Formula & Space group & Case & Method & Result \\
\hline
Zr$_3$FeAl$_3$Si$_2$ & #189 & - & PBEsol & energy of formation -0.70 eV/atom \\
SrPb$_2$F$_6$(1 0 0) slab & #71 & film thickness 8.3 Å & HSE06 & electron affinity 1.24 eV \\